Computed values

AM05 gives Br3CsIn in Fm-3m an E_form of -1.43 eV/atom.
rMS-RPBEl predicts that BaSr2Te4Zn in P2/m has an E_form of -1.26 eV/atom.